Computed values

Formula; Space group; Case; Functional; Remark; Result
Sr3PbSb2O; I4mm; -; DFT (r2SCAN); -; "hole mass (harmonic mean over directions) 0.231 m_e; energy of mixing from Sr4Sb2O and Pb4Sb2O in the I4mm structure -64.71 meV/atom"
Al2Br4I2Sn; P1; -; SOGGA11; -; hole mass (harmonic mean over directions) 1.652 m_e
YBiO4; C2/c; -; r²SCAN+D3(BJ); -; hole mass (harmonic mean over directions) 3.153 m_e
Pb6Te3SeBr4; P1; -; DFT (r2SCAN); -; "hole mass (harmonic mean over directions) 0.397 m_e; energy of mixing from Pb3Te2Br2 and Pb3Se2Br2 in the C2/m structure 4.201 meV/atom"
ordered K1.5Rb0.5CdCl2Br2; Amm2; -; DFT (r2SCAN); doubtful; hole mass (harmonic mean over directions) 1.756 m_e
Ga2GeSe; I-42d; -; vdW-DF-cx; -; hole mass (harmonic mean over directions) 0.066 m_e
LaY3O6; Cm; -; DFT-PBEsol; -; "hole mass (harmonic mean over directions) 1.053 m_e; shear modulus (Hill average) 44.12 GPa; Young's modulus (Hill average) 119.7 GPa; energy of mixing from La2O3 and Y2O3 in the P-3m1 structure 16.60 meV/atom; Poisson's ratio (Hill average) 0.356; longitudinal speed of sound in a polycrystal 5.753 km/s"
ordered Cd0.25Zn0.75S0.75Te0.25; Imm2; -; DFT (r2SCAN); -; hole mass (harmonic mean over directions) 0.328 m_e
BiInS; C2/m; -; rVV10; doubtful: the gap is so narrow that the bands may be inverted; hole mass (harmonic mean over directions) 0.199 m_e
ScSe3Si; R-3; -; rVV10; doubtful; hole mass (harmonic mean over directions) 2.342 m_e
Sb5ScSe3Te6; Cm; -; r²SCAN+D3(BJ); -; hole mass (harmonic mean over directions) 0.295 m_e
Lu3S4Te2Y; C2; -; HLE17; -; hole mass (harmonic mean over directions) 1.883 m_e
Cu2S2Se2SiZn; P1; -; DFT-PBEsol; doubtful: it relaxed to a cell whose proportions differ from the given one's by over 8%; hole mass (harmonic mean over directions) 0.350 m_e
CrFeSi; F-43m; -; MS2; doubtful: the gap is so narrow that the bands may be inverted; hole mass (harmonic mean over directions) 0.957 m_e
ordered Cd0.5Zn0.5S0.75Se0.25; R3m; -; DFT (r2SCAN); -; hole mass (harmonic mean over directions) 0.370 m_e
SiSe; Cmc21; sheet, 2 layers; DFT (LDA); -; hole mass (harmonic mean over directions) 1.173 m_e
BCuSe2; Pna2_1; -; DFT (r2SCAN); -; hole mass (harmonic mean over directions) 0.406 m_e
Al3N4Y; Pm-3m; -; hybrid DFT (HSE06); -; hole mass (harmonic mean over directions) 0.429 m_e
ordered SrSi0.5Ge0.5F; Cm; -; DFT (LDA); -; hole mass (harmonic mean over directions) 0.997 m_e
LiHfZrN3; C2/m; -; DFT-PBEsol; doubtful: it relaxed to a cell whose proportions differ from the given one's by over 8%; "hole mass (harmonic mean over directions) 0.755 m_e; energy of mixing from LiHf2N3 and LiZr2N3 in the P-3m1 structure 0.557 meV/atom"
F4MnZn; P2_1/c; -; DFT-PBEsol; "not the ground state; doubtful"; hole mass (harmonic mean over directions) 2.552 m_e
BaCrO4; Cmcm; -; LDA+U; doubtful; hole mass (harmonic mean over directions) 7.090 m_e
Cl6Mn2Pb; P-31m; -; DFT-PBEsol; doubtful; hole mass (harmonic mean over directions) 1.213 m_e
InS3Sc; P2_1/m; 2D sheet, 2-layer; r²SCAN+D3(BJ); -; hole mass (harmonic mean over directions) 1.502 m_e
Bi2GeS4; R-3m; 2D sheet, 1L; optB86b-vdW; -; hole mass (harmonic mean over directions) 0.923 m_e
ordered Ta0.75Nb0.25NO; Cm; -; DFT (LDA); -; "hole mass (harmonic mean over directions) 1.020 m_e; energy of mixing from TaNO and NbNO in the C2/m structure 4.201 meV/atom"
Te2Se; P63mc; -; r²SCAN+D3(BJ); doubtful; hole mass (harmonic mean over directions) 0.288 m_e
InSbSe; Pm; 2D sheet, 2-layer; r²SCAN+rVV10; -; hole mass (harmonic mean over directions) 1.669 m_e
ordered Ga0.2Al0.8P0.2As0.8; Cm; -; DFT (r2SCAN); -; hole mass (harmonic mean over directions) 0.261 m_e
Cl6InNiRb; P312; -; r²SCAN+rVV10; doubtful; hole mass (harmonic mean over directions) 3.749 m_e
La2Ni2O5; P4_2/m; -; DFT (r2SCAN); doubtful; hole mass (harmonic mean over directions) 7.925 m_e
Ga2LaO6Y; R32; -; WC; doubtful; hole mass (harmonic mean over directions) 1.165 m_e